Calculated properties

| formula | system | functional | remark | result |
|---|---|---|---|---|
| ZnI adsorbed on Cu(111) | - | rev-vdW-DF2 | some starts fell apart, so it may be short-lived | total net Bader charge summed over the adsorbate atoms 0.04 e; change in work function due to adsorption of one adsorbate per 0.9 nm² 0.64 eV; harmonic ν_max of the adsorbate 271 cm^-1 |
| TiCl4 adsorbed on AlN(0001), with NH2 on three in four of the top Al atoms and NH3 on the rest | coverage 1.00 per nm², intact | r²SCAN+rVV10 | the slab has an unscreened polarization field | q_ads (Bader, net) -0.03 e; vacuum level shift upon adsorption 0.18 eV |
| N2H4 adsorbed on Mo(110) precovered with 12.5 NH per nm² | 1.12 nm² cell | rev-vdW-DF2 | - | total net Bader charge summed over the adsorbate atoms 0.02 e; ΔWF on adsorption 0.06 eV; harmonic ν_max of the adsorbate 3359 cm^-1 |
| atomic H adsorbed on Si-terminated tetragonal MoSi2(112) precovered with 12.1 Si per nm² | 1.24 nm² cell | rev-vdW-DF2 | the surface itself rearranges; the layer rearranges into a lower form than its reference | total net Bader charge summed over the adsorbate atoms -0.63 e; ΔWF on adsorption -0.22 eV; harmonic ν_max of the adsorbate 2037 cm^-1 |